Calculations on a lead atom occupying an antimony lattice site (Pb_{Sb}) in Bi3SbSeTe5 in P1 (1 in 4) with PET-OMAD-S (machine-learned potential) (remark: doubtful: it includes the strain energy of another functional's geometry) yield a substitution energy of -0.4 eV.

Calculations on a germanium atom occupying an arsenic lattice site (Ge_{As}) in In2GaP2As in P3m1 (1 in 4) with PW91 (remark: doubtful: it includes the strain energy of another functional's geometry) yield a substitution energy of 1.2 eV.

Calculations on a niobium atom occupying a tantalum lattice site (Nb_{Ta}) in TiTaAl4 in Amm2 (1 in 6) with PBE yield a substitution energy of -0.4 eV.

With PBE, we obtain for an aluminum atom occupying a silicon lattice site (Al_{Si}) (site 2 of 2) in ordered Ge0.25Si0.75O2 in P-4 (1 in 6) (remark: doubtful: it includes the strain energy of another functional's geometry) a substitution energy of 2.5 eV.